HSE06 ΔSCF on r2SCAN+rVV10 geometries run on hydroxylated (-111) surface of monoclinic HfO2 with 2.3 terminal and 2.3 bridging OH groups per nm², O atom (in C4H13N2OSn; bonded to H and Sn, and to Hf of the surface) of the adsorbed product of the step O-Sn(NMe2)3* + H2O → O-Sn(NMe2)2(OH)* + HNMe2 (earlier: Sn(NMe2)4 binds at O-H and loses NMe2 as HNMe2), surface coverage 0.76 nm⁻² (remark: not checked against measurements; the product may have lower forms) finished: core-level O 1s binding-energy shift (relative to O bonded to 2 H in gaseous H2O) = -2.48 eV
HSE06 ΔSCF run on a-HfO2/a-InGa3Zn2O8 stack, O atom (bonded to 1 H at 0.97 Å and 1 Ga at 1.88 Å with an angle of 107°; bonded to the added H; 6.2 Å into the amorphous InGa3Zn2O8 from the interface) at an O vacancy with added 2 H (charge +4; 6.2 Å into the amorphous InGa3Zn2O8 from the interface) in a stack (remark: atoms' shifts narrowly missed their lab check; one small model of the interface; includes a wider rearrangement of the stack; atoms move off their sites; the passivant doesn't stay bonded at the defect) finished: core-level O 1s binding-energy shift (relative to the mean line inside the amorphous InGa3Zn2O8 without the defect) = 1.26 eV
HSE06 ΔSCF on r2SCAN geometries run on amorphous indium gallium zinc oxide with an atomic ratio of In:Ga:Zn = 3:1:1, O atom (neighbours Zn at 1.89 Å (which has 4 O), Zn at 1.94 Å (3 O), In at 2.05 Å (4 O); 2.42 Å from the defect) at an O vacancy holding one H (charge +1; as H on metal; the missing O was bonded to 2 In and 2 Zn; nearest metals Zn at 1.9 Å, Zn at 1.9 Å, In at 2.1 Å, In at 2.5 Å and Zn at 3.7 Å) (remark: not checked against measurements; a learned potential made the glass; without the cell's charged background, about 0.2 eV higher per unit of positive charge) finished: core-level O 1s binding-energy shift (relative to its element's mean in the defect-free film) = -0.32 eV
HSE06 ΔSCF on r2SCAN geometries run on am-In2O3, O atom (of a hydroxyl; neighbours In at 2.21 Å (which has 6 O), In at 2.24 Å (6 O), In at 2.25 Å (6 O); H at 0.969 Å; 0.97 Å from the defect) at two interstitial H from a split H2 (charge 0; as one H on metal and a hydroxyl; the metals nearest to either H are In at 1.7 Å, In at 2.7 Å, In at 2.8 Å, In at 2.9 Å and In at 3.2 Å) (remark: a learned potential made the glass; includes a lasting rearrangement of the glass) finished: core-level O 1s binding-energy shift (relative to its element's mean in the defect-free film) = 1.92 eV
HSE06 ΔSCF run on a-HfO2/a-InGaZn4O7 stack, O atom (bonded to 2 Zn at 2.06 to 2.20 Å, 1 In at 2.14 Å and 1 Hf at 2.16 Å; 3.1 Å from the defect's centre; 1.0 Å into the amorphous InGaZn4O7 from the interface) at an O vacancy (charge +2; 0.6 Å into the amorphous InGaZn4O7 from the interface) in a stack (remark: atoms' shifts narrowly missed their lab check; one small model of the interface; includes a wider rearrangement of the stack) finished: core-level O 1s binding-energy shift (relative to the same atom without the defect) = 0.62 eV
HSE06 ΔSCF on r2SCAN geometries run on C-type Y2O3, Zr replacing Y adjacent to an O vacancy defect, charge -1, on the Y site with 6 O at 2.25 to 2.33 Å, atom: O with 3 Y at 2.25 to 2.28 Å and 1 Zr at 2.39 Å, 2.4 Å from the defect (remark: such values missed their lab check; the ground state's spin is unsure) finished: core-level O 1s binding-energy shift (relative to the perfect crystal) = -0.37 eV
PBEsol ΔSCF on r2SCAN geometries run on monoclinic HfO2(010) between TiN(001) electrodes with 3.7 more O per nm², O atom (bonded to 1 Si at 1.69 Å and 3 Hf at 2.22 to 2.46 Å; bonded to the added Si; 4.3 Å into the monoclinic HfO2(010) from the electrode's outer plane) at Si on Hf's site (3.6 Å into the monoclinic HfO2(010) from the electrode's outer plane) in a stack (remark: atoms' shifts narrowly missed their lab check; one small model of the interface; includes a wider rearrangement of the stack; the shift's zero is unsure by a few tenths of an eV) finished: core-level O 1s binding-energy shift (relative to the mean line 3 to 5.5 Å from the metal in the monoclinic HfO2(010) without the defect) = 1.18 eV, initial-state part of the O 1s shift (relative to the mean line 3 to 5.5 Å from the metal in the monoclinic HfO2(010) without the defect) = 0.81 eV, final-state (screening) part of the O 1s shift (relative to the mean line 3 to 5.5 Å from the metal in the monoclinic HfO2(010) without the defect) = 0.37 eV
HSE06 ΔSCF on r2SCAN+rVV10 geometries run on bare GaN(10-10), O atom (bonded to H and C; donating an H bond to N) of intact adsorbed hexafluoroacetylacetone (enol), coverage 1.01 per nm² (remark: not checked against measurements; at best metastable, as a reacted form is lower) finished: core-level O 1s binding-energy shift (relative to O bonded to H and C in gaseous Hhfac) = -3.96 eV
r2SCAN ΔSCF run on amorphous InGaO_x (In/Ga = 1/1), O atom (neighbours Ga at 1.88 Å (which has 4 O), Ga at 1.98 Å (5 O), In at 2.20 Å (5 O), In at 2.61 Å (5 O); 2.25 Å from the defect) at an O vacancy (charge 0; the missing O was bonded to 3 In and 1 Ga; nearest metals In at 1.7 Å, In at 2.0 Å, In at 2.4 Å, Ga at 2.4 Å and Ga at 3.4 Å) (remark: not checked against measurements; a learned potential made the glass) finished: core-level O 1s binding-energy shift (relative to its element's mean in the defect-free film) = -0.07 eV
HSE06 ΔSCF on r2SCAN geometries run on amorphous InZnO_x (In/Zn = 5/1), O atom (of a hydroxyl; neighbours In at 2.24 Å (which has 6 O), In at 2.42 Å (5 O), In at 2.51 Å (5 O); H at 0.971 Å; 0.97 Å from the defect) at an O vacancy holding two H (charge +2; as one H on metal and a hydroxyl; the missing O was bonded to 3 In; nearest metals In at 2.0 Å, In at 2.3 Å, In at 2.7 Å, Zn at 2.8 Å and In at 3.5 Å) (remark: a learned potential made the glass; without the cell's charged background, about 0.2 eV higher per unit of positive charge) finished: core-level O 1s binding-energy shift (relative to its element's mean in the defect-free film) = 1.65 eV
r2SCAN ΔSCF on r2SCAN+rVV10 geometries run on hydroxylated hexagonal La2O3(0001), with 10.0 OH per nm², surface O atom (bonded to H and 2 La; 0.2 Å above the adsorbate-free surface's top heavy atom) beside reacted F2 (split into 2 × F (on La)), coverage 0.83 per nm² (remark: its lab check passed, but had no case like this; one of several forms of this termination; the surface is metastable, as it has a lower form; the substrate's O line converged slowly; other products may be lower; a little less sure, as it converged slowly) finished: core-level O 1s binding-energy shift (relative to the substrate's own line) = 2.16 eV, final-state (screening) part of the O 1s shift (relative to the substrate's own line) = 1.56 eV
LAK ΔSCF on r2SCAN geometries run on amorphous GaZnO_x (Ga/Zn = 1/5), O atom (neighbours Zn at 1.87 Å (which has 4 O), Zn at 1.91 Å (4 O), Zn at 2.01 Å (4 O), Zn at 2.02 Å (4 O)), defect-free, melt-quenched sample 6 (remark: not checked against measurements; a learned potential made the glass) finished: core-level O 1s binding-energy shift (relative to its element's mean in the defect-free film) = 0.14 eV
HSE06 ΔSCF on r2SCAN geometries run on amorphous indium gallium zinc oxide with an atomic ratio of In:Ga:Zn = 10:1:1, O atom (of those within 4 Å) whose 1s level changes most at an O vacancy holding two H (charge 0) (remark: not checked against measurements; a learned potential made the glass; some sites include a lasting rearrangement of the glass) finished: core-level O 1s binding-energy shift (relative to its element's mean in the defect-free film, mean over 7 sites) = -0.05 eV, core-level O 1s binding-energy shift (relative to its element's mean in the defect-free film, lowest of 7 sites) = -0.73 eV, core-level O 1s binding-energy shift (relative to its element's mean in the defect-free film, highest of 7 sites) = 0.38 eV, scatter (1σ) of the core-level O 1s binding-energy shift (over 7 sites) = 0.37 eV
r2SCAN ΔSCF on r2SCAN+rVV10 geometries run on H-covered Ge(100)-p(2×1) with all dimers doubly occupied (one H per dimer Ge), O atom (in HO3Ru; bonded to H and Ru, and to Ge of the surface) of reacted RuO4 (split into GeHO3Ru (with GeH from the slab, on Ge) and O (on Ge)), surface coverage 0.78 nm⁻² (remark: not checked against measurements; other products may be lower; less sure, as electrons probably drifted into a level that the hole pulls down) finished: core-level O 1s binding-energy shift (relative to O bonded to Ru in gaseous RuO4) = -3.37 eV, final-state (screening) part of the O 1s shift (relative to O bonded to Ru in gaseous RuO4) = -1.60 eV
LAK ΔSCF on r2SCAN geometries run on amorphous In-Zn oxide (In:Zn = 1:2), O atom (neighbours Zn at 1.98 Å (which has 4 O), Zn at 2.04 Å (4 O), Zn at 2.06 Å (4 O), In at 2.17 Å (6 O)), defect-free, quenched sample 7 (remark: not checked against measurements; a learned potential made the glass) finished: core-level O 1s binding-energy shift (relative to its element's mean in the defect-free film) = 0.18 eV
PBEsol ΔSCF on HSE06+D3(BJ) geometries run on amorphous HfO2 on monolayer WSe2, O atom (bonded to 4 Hf at 2.13 to 2.35 Å; 2.1 Å from the defect's centre; 6.3 Å into the amorphous HfO2 from the interface) at an O vacancy (charge +2; 4.2 Å into the amorphous HfO2 from the interface) in a stack (remark: atoms' shifts narrowly missed their lab check; one small model of the interface; atoms move off their sites) finished: core-level O 1s binding-energy shift (relative to the same atom without the defect) = 0.52 eV, initial-state part of the O 1s shift (relative to the same atom without the defect) = 0.60 eV, final-state (screening) part of the O 1s shift (relative to the same atom without the defect) = -0.08 eV
LAK ΔSCF on r2SCAN geometries run on amorphous In-Ga-Zn oxide (In:Ga:Zn = 3:2:1), O atom (neighbours Ga at 1.88 Å (which has 4 O), Ga at 1.93 Å (4 O), In at 2.13 Å (6 O); 1.45 Å from the defect) at an O vacancy (charge +2; the missing O was bonded to 1 In and 2 Ga; nearest metals Ga at 1.7 Å, In at 2.3 Å, Ga at 2.9 Å, Ga at 3.0 Å and In at 3.5 Å) (remark: not checked against measurements; a learned potential made the glass; without the cell's charged background, about 0.2 eV higher per unit of positive charge) finished: core-level O 1s binding-energy shift (relative to its element's mean in the defect-free film) = 0.75 eV
r2SCAN ΔSCF on HSE06 geometries run on Al2O3 on cation-terminated In0.5Ga0.5As(001), O atom (bonded to 1 Si at 1.64 Å and 1 Al at 1.91 Å with an angle of 123°; bonded to the added Si; 0.4 Å into the amorphous Al2O3 from the interface) at a Ga dangling bond (backed by two As and one O) with Si in place of the Ga (charge +1; spin moment 1 μB; 0.5 Å into the In0.5Ga0.5As from the interface) in a stack (remark: atoms' shifts narrowly missed their lab check; one small model of the interface; the alloy is an ordered stand-in; the mean of any spin-split line; the defect has rebonded away from its first site) finished: core-level O 1s binding-energy shift (relative to the same atom without the defect) = 0.98 eV
r2SCAN ΔSCF on HSE06 geometries run on SiO2 on the polar planes of GaN, O atom (bonded to 2 Si at 1.60 to 1.64 Å with an angle of 157°; 2.2 Å from the defect's centre; 3.1 Å into the amorphous SiO2 from the interface at the Ga face (0001) of GaN) at an O vacancy (charge 0; 2.5 Å into the amorphous SiO2 from the interface at the Ga face (0001) of GaN) in a stack (remark: atoms' shifts narrowly missed their lab check; one small model of the interface) finished: core-level O 1s binding-energy shift (relative to the mean line inside the amorphous SiO2 without the defect) = -0.38 eV
PBEsol ΔSCF on r2SCAN geometries run on o-phase Hf0.5Zr0.5O2 with W(001) top and bottom electrodes and 6.0 added O per nm², O atom (bonded to 2 W at 2.02 to 2.12 Å, 1 Zr at 2.17 Å and 1 La at 2.49 Å; bonded to the added La; 1.4 Å outside the electrode's outer plane that the polarization points towards) at La on Zr's site (2.7 Å into the orthorhombic Hf0.5Zr0.5O2 from the electrode's outer plane that the polarization points towards) in a stack (remark: atoms' shifts narrowly missed their lab check; one small model of the interface; the stack has a lower, rebuilt form; includes a wider rearrangement of the stack; the shift's zero is unsure by a few tenths of an eV) finished: core-level O 1s binding-energy shift (relative to the mean line 3 to 5.5 Å from the metal in the orthorhombic Hf0.5Zr0.5O2 without the defect) = -0.04 eV, initial-state part of the O 1s shift (relative to the mean line 3 to 5.5 Å from the metal in the orthorhombic Hf0.5Zr0.5O2 without the defect) = 0.55 eV, final-state (screening) part of the O 1s shift (relative to the mean line 3 to 5.5 Å from the metal in the orthorhombic Hf0.5Zr0.5O2 without the defect) = -0.59 eV
PBEsol ΔSCF on HSE06 geometries run on GeO2/Ge(001), O atom (bonded to 2 Ge at 1.73 to 1.80 Å with an angle of 140°; 3.7 Å from the defect's centre; 1.8 Å into the amorphous GeO2 from the interface) at a Ge dangling bond (backed by three Ge) (charge -1; 0.6 Å into the Ge from the interface) in a stack (remark: atoms' shifts narrowly missed their lab check; one small model of the interface) finished: core-level O 1s binding-energy shift (relative to the mean line inside the amorphous GeO2 without the defect) = -1.00 eV, initial-state part of the O 1s shift (relative to the mean line inside the amorphous GeO2 without the defect) = -0.34 eV, final-state (screening) part of the O 1s shift (relative to the mean line inside the amorphous GeO2 without the defect) = -0.66 eV
LAK ΔSCF on r2SCAN geometries run on low-density amorphous InGaZnO4 (5.24 g/cm³), O atom (neighbours Ga at 1.78 Å (which has 4 O), Ga at 1.89 Å (4 O), Zn at 1.93 Å (4 O); 3.51 Å from the defect) at an O vacancy with one H 4.2 Å away (charge -1; as H on metal; the missing O was bonded to 2 In and 1 Zn; the metals nearest to the vacant site are In at 1.6 Å, In at 1.8 Å, Zn at 2.2 Å, Zn at 2.6 Å and In at 3.4 Å) (remark: not checked against measurements; a learned potential made the glass; metals trap two of the electrons, and in HSE06 such forms are almost never as stable as charge +1; without the cell's charged background, about 0.2 eV higher per unit of positive charge) finished: core-level O 1s binding-energy shift (relative to its element's mean in the defect-free film) = -0.09 eV
LAK ΔSCF on r2SCAN geometries run on amorphous InGaO_x (In/Ga = 1/2), O atom (neighbours Ga at 1.78 Å (which has 4 O), Ga at 1.84 Å (4 O), In at 2.25 Å (6 O); 3.31 Å from the defect) at an O vacancy holding one H (charge -1; as H on metal; the missing O was bonded to 3 Ga; nearest metals Ga at 2.0 Å, Ga at 2.0 Å, Ga at 2.6 Å, In at 3.2 Å and Ga at 3.3 Å) (remark: not checked against measurements; a learned potential made the glass; metals trap two of the electrons, and in HSE06 such forms are almost never as stable as charge +1; without the cell's charged background, about 0.2 eV higher per unit of positive charge) finished: core-level O 1s binding-energy shift (relative to its element's mean in the defect-free film) = 0.26 eV
HSE06 ΔSCF on r2SCAN geometries run on amorphous indium gallium zinc oxide with an atomic ratio of In:Ga:Zn = 5:1:6, O atom (of a hydroxyl; neighbours Zn at 1.94 Å (which has 4 O), In at 2.13 Å (3 O); H at 0.979 Å; 0.98 Å from the defect) at interstitial H (charge -1; as a hydroxyl; nearest metals Zn at 2.6 Å, In at 2.7 Å, Ga at 2.8 Å, Zn at 2.8 Å and In at 2.8 Å) (remark: a learned potential made the glass; it may ionize in a larger cell; metals trap two of the electrons, and in HSE06 such forms are almost never as stable as charge +1; without the cell's charged background, about 0.2 eV higher per unit of positive charge) finished: core-level O 1s binding-energy shift (relative to its element's mean in the defect-free film) = 0.73 eV
PBEsol ΔSCF on HSE06 geometries run on a-Hf0.5Zr0.5O2/a-SiO2 stack, O atom (bonded to 3 Zr at 2.02 to 2.12 Å; 2.8 Å from the defect's centre; 5.6 Å into the amorphous Hf0.5Zr0.5O2 from the interface) at interstitial H (charge -1; 3.0 Å into the amorphous Hf0.5Zr0.5O2 from the interface) in a stack (remark: atoms' shifts narrowly missed their lab check; one small model of the interface) finished: core-level O 1s binding-energy shift (relative to the mean line inside the amorphous Hf0.5Zr0.5O2 without the defect) = -0.52 eV, initial-state part of the O 1s shift (relative to the mean line inside the amorphous Hf0.5Zr0.5O2 without the defect) = -0.45 eV, final-state (screening) part of the O 1s shift (relative to the mean line inside the amorphous Hf0.5Zr0.5O2 without the defect) = -0.07 eV
HSE06 ΔSCF on r2SCAN geometries run on amorphous GaZnO_x (Ga/Zn = 1/2), O atom (neighbours Ga at 1.86 Å (which has 4 O), Ga at 1.90 Å (5 O), Zn at 1.96 Å (4 O); 3.1 Å from the defect) at an O vacancy holding two H (charge 0; as two H on metals; the missing O was bonded to 4 Zn; nearest metals Zn at 1.6 Å, Zn at 1.8 Å, Zn at 2.3 Å, Zn at 2.6 Å and Zn at 3.4 Å) (remark: not checked against measurements; a learned potential made the glass) finished: core-level O 1s binding-energy shift (relative to its element's mean in the defect-free film) = -0.47 eV
r2SCAN ΔSCF on r2SCAN+rVV10 geometries run on hydroxylated anatase TiO2(001), with 4.7 terminal OH per nm², O atom (in F2HOTi; bonded to H and Ti, and to Ti of the surface; donating an H bond to O) of the adsorbed product of the step O-TiF3* + H2O → O-TiF2(OH)* + HF (earlier: TiF4 binds at O-H and loses F as HF), coverage 0.78 per nm² (remark: not checked against measurements; the real surface's full reconstruction is left out; the product may have lower forms) finished: core-level O 1s binding-energy shift (relative to O bonded to 2 H in gaseous H2O) = -3.17 eV, initial-state part of the O 1s shift (relative to O bonded to 2 H in gaseous H2O) = 0.66 eV, final-state (screening) part of the O 1s shift (relative to O bonded to 2 H in gaseous H2O) = -3.83 eV
HSE06 ΔSCF on r2SCAN geometries run on amorphous GaZnO_x (Ga/Zn = 1/1), O atom (neighbours Ga at 1.82 Å (which has 4 O), Zn at 1.91 Å (4 O), Zn at 1.98 Å (4 O); 3.44 Å from the defect) at an O vacancy holding two H (charge 0; as two H on metals; the missing O was bonded to 2 Ga and 1 Zn; nearest metals Ga at 1.8 Å, Ga at 1.9 Å, Zn at 2.4 Å, Zn at 2.6 Å and Ga at 3.4 Å) (remark: not checked against measurements; a learned potential made the glass; includes a lasting rearrangement of the glass) finished: core-level O 1s binding-energy shift (relative to its element's mean in the defect-free film) = -0.52 eV
PBEsol ΔSCF on HSE06 geometries run on HfO2/SiO2 on a (110)-oriented silicon substrate, O atom (bonded to 1 Si at 1.63 Å and 2 Hf at 2.10 to 2.40 Å; 2.3 Å from the defect's centre; 0.3 Å into the amorphous HfO2 from the SiO2/HfO2 interface nearest the channel's upper face) at an O vacancy (charge 0; 0.9 Å into the amorphous HfO2 from the SiO2/HfO2 interface nearest the channel's upper face) in a stack (remark: atoms' shifts narrowly missed their lab check; one small model of the interface; includes this model's interface dipole) finished: core-level O 1s binding-energy shift (relative to the mean line inside the amorphous SiO2 on the channel's upper face without the defect) = -0.45 eV, initial-state part of the O 1s shift (relative to the mean line inside the amorphous SiO2 on the channel's upper face without the defect) = 0.22 eV, final-state (screening) part of the O 1s shift (relative to the mean line inside the amorphous SiO2 on the channel's upper face without the defect) = -0.67 eV
PBEsol ΔSCF on r2SCAN geometries run on beta-Si3N4, Hf replacing Si adjacent to O replacing N, charge +1, on the N site with 3 Si at 1.73 Å, atom: O with 2 Si at 1.72 to 1.73 Å and 1 Hf at 2.04 Å, part of the defect (remark: such values missed their lab check) finished: core-level O 1s binding-energy shift (relative to O on N's site at charge +1) = -0.50 eV
r2SCAN ΔSCF run on cubic Sc2O3 (Ia-3), Al on Sc's site next to interstitial H, charge +1, on the Sc site with 6 O at 2.12 Å, atom: O with 1 H at 0.99 Å, 1 Al at 2.06 Å, 3 Sc at 2.24 to 2.39 Å and 1 O at 2.60 Å, 1.0 Å from the defect (remark: such values missed their lab check) finished: core-level O 1s binding-energy shift (relative to the perfect crystal) = 2.43 eV, initial-state part of the O 1s shift (relative to the perfect crystal) = 1.69 eV, final-state (screening) part of the O 1s shift (relative to the perfect crystal) = 0.74 eV
LAK ΔSCF on r2SCAN geometries run on amorphous In-Ga-Zn oxide (In:Ga:Zn = 1:1:4), O atom (neighbours Ga at 1.89 Å (which has 4 O), Zn at 1.97 Å (4 O), Zn at 2.06 Å (4 O), Zn at 2.08 Å (3 O); 2.61 Å from the defect) at an O vacancy holding one H (charge -1; as H on metal; the missing O was bonded to 2 Ga and 2 Zn; nearest metals Zn at 1.3 Å, Ga at 1.9 Å, Ga at 2.4 Å, Zn at 2.5 Å and Zn at 2.9 Å) (remark: not checked against measurements; a learned potential made the glass; metals trap two of the electrons, and in HSE06 such forms are almost never as stable as charge +1; without the cell's charged background, about 0.2 eV higher per unit of positive charge) finished: core-level O 1s binding-energy shift (relative to its element's mean in the defect-free film) = 0.67 eV